Formula; System; Theory; Remark; Result
N on C's site with added H near the interface of nitrided SiO2 on the polar faces of 4H-SiC; 6.4 Å into 4H-SiC from interface 1, Si face (0001) of 4H-SiC against nitrided SiO2; HISS; "one site in one model; the passivant doesn't stay bonded at the defect; not checked against measurements"; binding energy (positive if bound) relative to a free H atom (charge +1 before and after) -0.81 eV
near-interface O dangling-bond defect (O bonded to two Hf) with additional H in a-HfO2/monolayer MoS2; 1.5 angstroms inside the HfO2 (amorphous) from interface 2; HISS; "one site in one model; a lower structure may be missing; not checked against measurements"; "binding energy (positive if bound) relative to a free H atom (charge 0 before and after) 5.12 eV; binding energy (positive if bound) relative to a free H atom (Fermi level at the VBM of monolayer MoS2) 4.49 eV; binding energy (positive if bound) relative to a free H atom (Fermi level at mid-gap of monolayer MoS2) 4.69 eV; binding energy (positive if bound) relative to a free H atom (Fermi level at the CBM of monolayer MoS2) 3.62 eV"
an N dangling bond (backed by two Si and one Ga) with added H near the interface of Si3N4 on the polar faces of GaN; 1.4 Å into the amorphous Si3N4 from interface 1, the Ga face, (0001), of GaN against Si3N4; HISS; "one site in one model; a lower structure may be missing; not checked against measurements"; "binding energy (positive if bound) relative to a free H atom (Fermi level at mid-gap of GaN) 3.81 eV; binding energy (positive if bound) relative to a free H atom (Fermi level at the CBM of GaN) 1.78 eV"
nitrogen substituting for oxygen together with added hydrogen near the amorphous SiO2/amorphous InGaZnO4 interface; 1.1 angstroms inside the InGaZnO4 (amorphous) from interface 2; HISS; "one site in one model; includes a wider rearrangement of the stack; not checked against measurements"; binding energy (positive if bound) relative to a free H atom (charge +1 before and after) 3.94 eV
O vacancy with added H near the amorphous ZrO2/amorphous Al2O3 interface; 1.9 angstroms inside the Al2O3 (amorphous) from interface 1; r2SCAN meta-GGA; "one site in one model; a lower structure may be missing; the passivant doesn't stay bonded at the defect; not checked against measurements"; binding energy (positive if bound) relative to a free H atom (charge +2 before and after) 0.18 eV
Mg on Ga's site with added H near the interface of amorphous HfO2 on amorphous InGaZnO4; 3.1 Å into the amorphous InGaZnO4 from interface 1; HSE06 hybrid DFT; "one site in one model; includes a wider rearrangement of the stack; not checked against measurements"; binding energy (positive if bound) relative to a free H atom (Fermi level at the CBM of amorphous InGaZnO4) 3.46 eV
nitrogen substituting for oxygen together with added hydrogen near the amorphous Al2O3/amorphous InGaZnO4 interface; 6.5 angstroms inside the InGaZnO4 (amorphous) from interface 1; HSE06 hybrid DFT; "one site in one model; includes a wider rearrangement of the stack; the passivant doesn't stay bonded at the defect; an unsure charge correction; not checked against measurements"; binding energy (positive if bound) relative to a free H atom (charge +4 before and after) 4.12 eV
O vacancy with added H near the amorphous La2O3/amorphous SiO2 interface; 0.3 angstroms inside the SiO2 (amorphous) from interface 1; r2SCAN meta-GGA; "one site in one model; not checked against measurements"; "binding energy (positive if bound) relative to a free H atom (charge +1 before and after) 4.00 eV; binding energy (positive if bound) relative to a free H atom (charge 0 before and after) 1.93 eV; binding energy (positive if bound) relative to a free H atom (Fermi level at mid-gap of amorphous La2O3) 3.73 eV"